{"compound": "monoclinic hafnium dioxide", "space_group": "P21/c, no. 14", "system": "O(i), ground-state structure at each charge state q", "method": "DD-r²SCAN", "remark": "the supercell may bias an open shell's anisotropy; not checked against measurements", "slope of the formation energy with tensile biaxial strain in the (001) plane (charge +1, Fermi level at the valence band top) [meV/%]": -24, "slope of the formation energy with tensile strain under uniaxial stress along [100] (charge +1, Fermi level at the valence band top) [meV/%]": -23}